r2SCAN+rVV10 predicts that the reaction Si-H + HBr → Si-Br + H2 of one molecule with one Si-H bond in hydrogenated amorphous silicon carbide (SiC:H) with 42% H (modelled as Si40C44H60) (at one 1.49 Å bond picked for a low product, with the attacked Si bonded to 1 H and 3 C, and the leaving H to 1 Si) (remark: this method missed its lab check on reaction energies; the glass is a bond-switching model) has a reaction free energy ΔG (T = 25 °C, p = 1 bar for each gas, byproduct desorbed into the gas) of -1.02 eV, a reaction free energy ΔG (T = 400 °C, p = 1 bar for each gas, byproduct desorbed into the gas) of -0.94 eV and a reaction free energy ΔG (T = 900 °C, p = 1 bar for each gas, byproduct desorbed into the gas) of -0.86 eV.